{"formula": "oxidative addition reaction RuCl2(CO)2 + H2O → RuH(OH)Cl2(CO)2 in the gas phase", "xc": "ωB97X-D3(BJ)", "S(TS) − S(separated reactants) at 298 K and 1 bar on the singlet spin surface [J/(mol K)]": -151.8, "vibrational zero-point component of Δ‡H on the singlet PES referenced to the separated reactants [kJ mol⁻¹]": -0.9}
{"formula": "copper (Cu)", "sg": "Fm-3m, #225", "case": "Ni_Cu-N_i pair, 108-atom host supercell", "xc": "DFT-r2SCAN", "remark": "not checked against measurements; only an order of magnitude, with no vibrational entropy", "log10 of the equilibrium association constant K = [XY]/([X][Y]) in dilute solution at 100 °C (pair and free-solute concentrations per host atom)": 5.7, "log10 of the equilibrium association constant K = [XY]/([X][Y]) in dilute solution at 400 °C (pair and free-solute concentrations per host atom)": 3.5}
{"formula": "shorted metal-ferroelectric-metal structure of Pca2_1 HfO2(001) with Ti-terminated TiN(111) as top and bottom electrodes", "case": "8 cation planes thick, rock-salt TiN strained to fit the film, abrupt single-domain model, polarization counted from cubic fluorite, with 1/2 O removed for each outermost cation at its top interface, polarized toward the top interface", "xc": "PBEsol with a finer k-mesh on r²SCAN+rVV10 geometries", "remark": "not checked against measurements; includes any change in the interface's reconstruction", "reduction energy of the stoichiometric interface (relative to O2 at 0 K, uncorrected) [eV per O removed]": 5.22}
{"formula": "the reaction CH3CH(CH3)NCCH3* → CH3C(CH3)NCCH3* + H* on Al-terminated NiAl(100)", "xc": "harmonic transition-state theory on optB88-vdW//rev-vdW-DF2", "remark": "the same calculation in rev-vdW-DF2 missed its lab check on barriers", "base-10 logarithm of the forward reaction rate constant in s⁻¹ at 200 °C": 4.2, "base-10 logarithm of the forward reaction rate constant in s⁻¹ at 300 °C": 5.7, "base-10 logarithm of the forward reaction rate constant in s⁻¹ at 400 °C": 6.7, "log10 of the reverse rate constant in s⁻¹ at 300 °C, per site at unit coverages": 7.3}
{"formula": "wz-GaN:Mg,Hf with 16.7% Mg and 16.7% Hf as percentages of all cation sites", "case": "+2% biaxially strained (0001) film, disorder represented by a single Ga32Mg8Hf8N48 SQS, concerted polarization flip through the flat-layered hexagonal structure", "xc": "r²SCAN+rVV10", "transition-state volume per cation [Å3]": 22.88, "c/a ratio at the saddle point": 1.413, "theoretical energy band gap (at the transition state) [eV]": 1.90}
{"formula": "amorphous In-Ga-Zn oxide (In:Ga:Zn = 1:4:1)", "case": "O atom (bonded to 2 Ga and 1 Zn; 2.64 Å from the defect) at an O vacancy holding one H (charge +1; as H on metal; the missing O was bonded to 2 Ga and 1 Zn; nearest metals Ga at 1.7 Å, Ga at 2.2 Å, Zn at 2.7 Å, Ga at 2.9 Å and Ga at 3.5 Å)", "xc": "DFT-r2SCAN", "remark": "not checked against measurements; a learned potential made the glass; without the cell's charged background, about 0.2 eV higher per unit of positive charge; with the core hole its sign may differ", "initial-state ΔBE(O 1s) vs. the O mean in the defect-free film [eV]": 0.13, "initial-state O 1s core-level binding energy shift relative to the same atom in the defect-free structure [eV]": 0.53}
{"formula": "single Nb adatom on the Ir(111) surface", "xc": "RPBE", "remark": "the same calculation in r2SCAN+rVV10 missed its lab check on metal adatoms", "ΔE_ads from the free atom (negative = exothermic) [eV]": -6.581}
{"formula": "bare (0001)-oriented titanium surface", "case": "ordered monolayer of the amine C6H7N (R-NH2 → RNH2*, R = phenyl), coverage 4.49 molecules nm⁻², 2 per surface cell", "xc": "BEEF-vdW on rev-vdW-DF2 geometries", "remark": "this kind of calculation missed its lab check; r2SCAN+rVV10's magnetism here may be an artefact; such changes were mostly too negative; not every molecule is bonded to the surface; a ring has leant over, and binds through its carbons; without spin, though the layer may be magnetic", "work function shift ΔΦ on coating [eV]": -1.66}
{"formula": "single Co adatom on a single pseudomorphic layer of Cu on Ru(0001)", "xc": "r²SCAN+rVV10", "remark": "the adatom is metastable, as it's lower once it enters or rearranges the surface; functionals disagree on its spin; the added element's arrangement is assumed", "distance to the closest Cu atom at the energetically most favorable site [Å]": 2.35, "adatom z coordinate at its ground-state site, with the clean surface's topmost atom at z = 0 [Å]": 1.68, "net Bader charge at the lowest-energy adsorption site [e]": 0.14, "absolute value of the Hirshfeld-projected spin moment on the adatom, most stable site [Bohr magnetons]": 2.16}
{"formula": "amorphous phase of In-Ga-Zn-O with 5:1:3 cation stoichiometry", "case": "O atom (bonded to 3 In and 1 Zn at 2.00 to 2.27 Å), non-defective cell, melt-quench realization 6", "xc": "HSE06 on r²SCAN geometries", "remark": "such values missed their lab check; a learned potential made the glass", "¹⁷O C_Q [MHz]": -2.21}
{"formula": "near-interfacial V_O in an amorphous La2O3/SiO2 bilayer, both layers amorphous", "case": "a-La2O3 side of interface 1, d = 0.5 Å", "xc": "DFT-r2SCAN", "remark": "one site in one model; the same calculation in HSE06 missed its lab check", "thermodynamic charge-state transition energy (+1/0) measured from the valence band top of amorphous La2O3 [eV]": 1.59}
{"formula": "Si2Cl6* dissociation to SiCl2SiCl3* + Cl* on the (110) face of Si-terminated Mo3Si carrying 3.0 PF3 per nm²", "case": "lateral cell area: 1.35 nm²", "xc": "harmonic transition-state theory on rev-vdW-DF2", "remark": "this method missed its lab check on clean surfaces' barriers; the layer rearranges into a higher form than its reference, and a lower one may exist; may be too fast, as any rise to the separated fragments isn't counted", "base-10 logarithm of the forward reaction rate constant in s⁻¹ at 200 °C": 7.9, "base-10 logarithm of the forward reaction rate constant in s⁻¹ at 300 °C": 8.5, "base-10 logarithm of the forward reaction rate constant in s⁻¹ at 400 °C": 9.0}
{"formula": "amorphous silicon oxycarbide with 9% C and no H (modelled as Si42C10O64)", "case": "reaction Si-C + CH3OH → Si-OCH3 + H-C of one molecule with one Si-C bond, at one 1.92 Å bond picked as typical, with the attacked Si bonded to 2 O and 2 C, and the leaving C to 4 Si at angles of 100°, 110° and 113° to the bond, with the molecule beside it, before it reacts", "xc": "r²SCAN+rVV10", "remark": "the glass is a bond-switching model", "Bader atomic charge Q of the attacked silicon centre [e]": 3.01, "partial charge (Bader) on the leaving C [e]": -2.66, "Bader effective charge of the O atom originating from the molecule [e]": -1.18, "Bader charge on the transferred H atom [e]": 0.62}
{"formula": "perovskite polymorph of NaTaO3", "case": "(001)-oriented film under +2% biaxial strain, space group P1, pseudocubic setting with a ≤ b", "xc": "PBEsol on r²SCAN+rVV10 geometries", "remark": "this method missed its lab check", "ion-clamped dielectric constant in the a direction": 5.13, "high-frequency dielectric constant along b": 5.28, "c-axis electronic dielectric constant": 5.21}
{"formula": "germanium(IV) nitride (Ge3N4)", "sg": "P63/m, #176", "case": "β-Si3N4 type, [10-10] tension, other stress components relaxed", "xc": "DFT-PBEsol", "remark": "not checked against measurements", "engineering strain corresponding to the ideal tensile strength [%]": 17.5}
{"formula": "amorphous phase of In-Ga-Zn-O with 3:2:1 cation stoichiometry", "case": "In atom (bonded to 6 O at 2.14 to 2.27 Å), non-defective cell, melt-quench realization 7", "xc": "HSE06 on r²SCAN geometries", "remark": "such values missed their lab check, which had only other elements; a learned potential made the glass", "nuclear quadrupole interaction constant C_Q(¹¹⁵In) [MHz]": -64}